[r2SCAN molecular dynamics] amorphous HfO2 with 6.7 OH per nm², then modified (added HCl: 5.0 per nm²), recoil ejection of HfCl2 from the surface, kick along the outward normal to the group HfCl2 as a whole, which has 4 Hf-O and 1 Hf-Cl bonds to the surface and whose Hf lies 1.85 Å below the highest atom, 1.19 nm² cell at 0 K, one trajectory after a recoil of 7.127 eV, the departing fragment being the kicked atoms with any ligands that hung on them, less any that have broken away (remark: may be off, as the trajectory didn't conserve energy well; a learned potential made the glass): magnetic moment within the departing fragment's atomic spheres at 23.8 fs = 0.00 Bohr magnetons, magnetic moment within the departing fragment's atomic spheres at 52.3 fs = 0.00 Bohr magnetons, magnetic moment within the departing fragment's atomic spheres at 94.3 fs = 0.00 Bohr magnetons, magnetic moment within the departing fragment's atomic spheres at 158.8 fs = 0.00 Bohr magnetons, magnetic moment within the departing fragment's atomic spheres at 229.3 fs = 0.00 Bohr magnetons, magnetic moment within the departing fragment's atomic spheres at 307.3 fs = 0.00 Bohr magnetons
[r2SCAN molecular dynamics] monolayer of MoS2, then modified (S replaced by 2 O: 8.6 per nm²), recoil ejection of MoO from the surface, kick along the outward normal to the group MoO as a whole with ligands that it shared with its neighbours, which has 3 Mo-S, 3 Mo-O and 1 O-Mo bonds to the surface and whose Mo lies 3.35 Å below the highest atom, 1.40 nm² cell at 0 K, one trajectory after a recoil of 11.96 eV, the departing fragment being the kicked atoms with any ligands that hung on them, less any that have broken away: magnetic moment within the departing fragment's atomic spheres at 125.77 fs = 1.54 Bohr magnetons, magnetic moment within the departing fragment's atomic spheres at 167.59 fs = 1.36 Bohr magnetons, magnetic moment within the departing fragment's atomic spheres at 221.59 fs = 1.44 Bohr magnetons